r2SCAN+U shifted to the HSE06 gap gives monoclinic cerium tantalate a calculated absorption onset relative to the band gap of 0.07 eV, an E_onset (direct absorption, α = 10/μm) of 6.05 eV, a direct optical absorption coefficient α at λ = 589 nm of 0.00 per μm and an ideal solar cell efficiency for a 0.5 μm thick absorber with direct absorption only of 6.5 %.